First-principles data

Formula & Space group & System & Functional & Incompressibility [GPa] \\
\hline
Hg$_{3}$S$_{2}$Se & I$\bar{4}$m2 & on the lattice of Cd3S2Se & LDA & 68 \\